Computed values

compound; symmetry; system; theory; remark; result
B substituting for Si at the coincidence interface of tetragonal MoSi2(110) with β-Si3N4(0001); -; one solute atom per 0.53 nm², matched at 3:1 surface cells, rotated by 29.9°, Si3N4 strained by 3.1% and 2.8%; r²SCAN; "not checked against measurements; an idealized interface, with no sites tried inside the Si3N4; may not be fully relaxed; the fracture surfaces are metastable; includes a transfer of charge that parted faces wouldn't have"; impurity segregation energy to the cleaved Si₃N₄ face from substitutional solution in bulk MoSi₂ (negative favours segregation) 0.44 eV
TiC; Fm-3m; B trapped at a vacancy of C, B next to 6 Ti; r²SCAN; not checked against measurements; "interstitial B–vacancy binding energy without zero-point correction (positive = attractive) 1.48 eV; vacancy trapping energy of interstitial boron with zero-point correction (positive when trapping is favorable) 1.50 eV"
Al7BN8; Cm; P on Al's site, an ordered alloy, on the 4b site with 4 N neighbours at a mean 1.88 Å, with the pure elements as reservoirs; rev-vdW-DF2 with HSE06 band edges; "a lower state may be missing; not checked against measurements"; "formation energy with the Fermi level at midgap 2.18 eV; energetically most favorable charge state, Fermi level halfway between VBM and CBM 2 e"
gas-phase reaction Si(SH)₄⁻ → Si(SH)₃ + SH⁻; -; -; ωB97M-V//ωB97X-D3(BJ); not checked against measurements; dissociation energy at 0 K 1.74 eV
dissociation of adsorbed Si₂H₆ into 2 adsorbed SiH₃ on Mo(110) with 4.5 preadsorbed N(CH₃)₂ per nm²; -; lateral cell area: 1.12 nm²; optB88-vdW//rev-vdW-DF2; "the same calculation in rev-vdW-DF2 missed its lab check on clean surfaces' barriers; the layer rearranges into a higher form than its reference, and a lower one may exist; only an estimate, as no saddle converged"; reverse Ea relative to isolated adsorbed products 3.47 eV
elementary step SiH₂OH* + * → SiH₂* + OH* on Ru(10-11); -; -; rev-vdW-DF2; not checked against measurements; surface reaction energy ΔE, each adsorbate in its own cell 0.39 eV
diamond cubic Si; Fd-3m, cubic; S-Sn pair (S_Si–Sn_Si), M_tot = 0 μ_B at q = +2, M_tot = 1 μ_B at q = +1; r²SCAN; such values missed their lab check; "lattice relaxation energy in charge state +2, starting from the relaxed structure of charge state +1 0.03 eV; Huang–Rhys factor in charge state +2, starting from the geometry of charge state +1 1.3; energy of the effective phonon mode at charge +2, 1D configuration coordinate for the +2/+1 transition 25 meV; lattice relaxation energy in charge state +1, starting from the relaxed structure of charge state +2 0.03 eV; Huang–Rhys factor in charge state +1, starting from the geometry of charge state +2 1.3; energy of the effective phonon mode at charge +1, 1D configuration coordinate for the +2/+1 transition 23 meV"
4H-SiC; P63mc; Ir on Si's site, on the hexagonal site of Si, net spin 0 μB at charge +1 and 1 μB at charge 0; DD-r²SCAN; such values missed their lab check; "emission bandwidth at 0 K for electron capture by a center of charge +1 0.38 eV; PL band width W(0 K) for hole capture by the 0 state 0.38 eV"
gaseous SnBr; -; name: tin monobromide; ωB97M-V//ωB97X-D3(BJ); -; "Sn 5p AO contribution to the ionized MO (vertical ionization) 87 %; Br 4p AO contribution to the ionized MO (vertical ionization) 9 %; r_rms of the orbital vacated on vertical ionisation 1.9 Å"
a-InGaZnO₄ (cooling rate 270 K/ps); -; O atom (bonded to 1 In, 2 Ga and 1 Zn at 1.94 to 2.26 Å), pristine structure from quench run 4; HSE06 on r²SCAN geometries; "such values missed their lab check; a learned potential made the glass"; nuclear quadrupole coupling constant C_Q of ¹⁷O -2.22 MHz
β-N₄Si₃; P6₃/m, hexagonal; Au replacing Si (Au_Si), orientational average, Au in an off-center position, net defect charge -3, free-carrier scattering omitted; r²SCAN + T-matrix and Boltzmann transport; "this method missed its lab check on dopants that give free carriers; the defect's scattering is probably a little low; this method makes the pure crystal's conductivity far too high"; "κ_lat(300 K) at a defect concentration of 1×10¹⁷ cm⁻³ 202 W m-1 K-1; lattice thermal conductivity at 300 K for a defect concentration of 1 × 10¹⁸ cm⁻³ 184 W m-1 K-1; phonon thermal conductivity at 300 K and a defect density of 1 × 10¹⁹ cm⁻³ 119 W m-1 K-1; lattice heat conductivity for 1 × 10²⁰ defects per cubic centimetre at 300 K 39.3 W m-1 K-1"
SiCl₂I₂ adsorbed at the (011) face of IrSi with Si termination (axis convention b < a < c); -; -; detailed balance with unit sticking on optB88-vdW//rev-vdW-DF2; the same calculation in rev-vdW-DF2 missed its lab check on binding energies; "log10 k_des (s⁻¹) at 200 °C 8.3; log10 k_des (s⁻¹) at 300 °C 9.7; log10 k_des (s⁻¹) at 400 °C 10.7"
face-centered cubic Ir; -; Cr on a lattice site (Cr_Ir); PBEsol; this method missed its lab check; "relaxation volume ΔV_rel -2.6 Å^3; rate of change of formation energy with (111) in-plane biaxial tensile strain 93 meV/%; strain derivative of the defect formation energy under uniaxial tension along [100] 27 meV/%"
F at the Σ11 (113)[1-10] STGB of Cu (fcc); -; substituted for Cu, areal solute concentration 1.18 atoms/nm²; LAK + Landauer transport; "the same calculation in r2SCAN missed its lab check on pure metals' clean boundaries; may not be converged"; "change in specific resistance relative to the clean grain boundary 0.107 fΩ m²; resistance–area product (RA) 0.174 fΩ m²; R̄ 16.5 %; G/A (Landauer) 0.9450 ×10¹⁵ S/m²"
monoclinic HfO2; P21/c; vanadium (V, which isn't a vacancy) on Hf's site, net spin 0 μB at charge +1 and 1 μB at charge 0; r²SCAN; -; "generalised configuration coordinate offset ΔQ between the +1 and 0 charge states 2.13 amu^½ Å; maximum atomic displacement between charge states +1 and 0 0.19 Å"
CuAu-I ordered As₂GaIn; P-4m2, tetragonal; C diffusing interstitially, an ordered alloy, path: the lowest for long-range travel within one plane, charge +2; PBEsol; "a rival form or path lies close; not checked against measurements"; "ΔP_min, lowest principal value of the transition-state elastic dipole tensor less the orientational average of the ground-state one (P > 0 for expansion) -4.4 eV; intermediate principal value of the saddle-point elastic dipole tensor relative to the orientation-averaged ground state (positive = expansive) 3.8 eV; max. principal value of the migration dipole tensor, transition state minus orientational average of the ground state (> 0 for expansion) 5.4 eV"
the reactant complex of the gas-phase abstraction In(CH3)3 + OH → In(CH2)(CH3)2 + H2O; -; doublet; ωB97X-D3(BJ); -; "entropy change from the isolated reactants at 298 K and 1 bar -116.6 J/(mol K); In···O separation in the additional bonding contact between the reactants 2.02 Å; Mayer bond order (MBO) of the additional In–O bond linking the reactants 0.95; sum of Hirshfeld atomic charges Σq over the fragment from reactant 1 0.35 e; excess of spin-up over spin-down electrons on the first reactant's atoms 0.98"
an adatom of Y on free-standing monolayer 2H-MoS2; -; -; r²SCAN+rVV10; a further charge may be stable; ground-state charge for electron chemical potential at midgap 1 e
Ga- and Ta-codoped o-ZrO₂ (Pca2₁), Ga at 3.12% and Ta at 3.12% of the cation sublattice; -; fully relaxed Zr₃₀GaTaO₆₄ supercell, one special quasi-random structure; LDA; not checked against measurements; "a-axis length 5.210 Å; b lattice parameter 5.004 Å; cell length c 5.022 Å"
S substituting for Al at the Σ7 (321)[-111] symmetric tilt grain boundary in CsCl-type RuAl; -; 1.0 solute atoms per nm²; RPBE; not checked against measurements; E_seg at the most stable site vs. the same site type in bulk RuAl (negative if bound) -0.92 eV
wurtzite AlN; P6₃mc, hexagonal; Pb replacing Al (Pb_Al), charge state -1, free-carrier scattering neglected, defect concentration 1 × 10²⁰ cm⁻³; PBEsol (partly with r²SCAN force constants) + T-matrix and Boltzmann transport; "the same calculation in r2SCAN missed its lab check on dopants that give free carriers; the defect's scattering is probably a little low"; "mean defect-induced phonon scattering rate at 2 THz 590 ns⁻¹; mean defect-induced phonon scattering rate at 3 THz 330 ns⁻¹; mean defect-induced phonon scattering rate at 4 THz 87 ns⁻¹; mean defect-induced phonon scattering rate at 6 THz 98 ns⁻¹; mean defect-induced phonon scattering rate at 8 THz 130 ns⁻¹; mean defect-induced phonon scattering rate at 12 THz 140 ns⁻¹"
zinc-blende InAs; F-43m; S on As's site, charge +1; PBEsol; -; S–In distance to the 4 nearest In neighbors 2.68 Å
acid hydrolysis of the Ge–S bond in the GeS₂ cluster model GeH₂(OH)-SGeH₃ by aqueous H₃O⁺; -; with 3 extra water molecules treated explicitly, 1 mol L⁻¹ etchant, direct pathway involving no adduct; ωB97M-V/C-PCM//B3LYP-D4; "this method missed its lab check; probably too high, as the hydronium must stay beside the bond"; "effective activation Gibbs energy at 25 °C (maximum rise above the lowest preceding minimum, reactants included) 103.0 kJ/mol; decadic logarithm of the Eyring–Polanyi rate per bond in s⁻¹ at 25 °C with etchant at 1 mol dm⁻³ -5.3"
the gas-phase dissociative electron attachment e⁻ + PtOBr2 → PtBr2 + O⁻; -; -; PBE0-D3(BJ)//ωB97X-D3(BJ); "not checked against measurements; a ground state's spin is unsure"; 0 K thermochemical threshold energy 1.19 eV